DFT results

Crystal & Space group & Method & Cell volume per atom [A^3/atom] \\
\hline
Ge2 O6 Ti1 Zr1 & R3m & optB88-vdW & 13.4 \\
V8CrAu2Al & Pmmm & PBE & 14.1 \\